Computed values

Calculations on the etch step (*O)SiF3 + HCl(g) + H2O(g) → *OH + H2O(g) + SiClF3(g) (HCl breaking the last Si-O back bond, with H2O as the proton's relay; once the site has reacted with 1 HF) on α-quartz SiO2(0001) with 9.7 geminal silanols per nm² (1.44 nm² cell) with r²SCAN+rVV10 yield an energy of the highest occupied state of the initial slab, referenced to vacuum of -8.18 eV, a lowest unoccupied level of the slab relative to the vacuum level before reaction of -1.93 eV, a vacuum-referenced energy of the slab's highest occupied state after reaction and desorption of any volatile product of -7.92 eV and a vacuum-referenced energy of the slab's lowest unoccupied state after reaction and desorption of any volatile product of -1.71 eV.